BiAuSc2O6 (space group Ibca, #73) | r²SCAN+rVV10 | calculated direct gap Eg^dir: 1.52 eV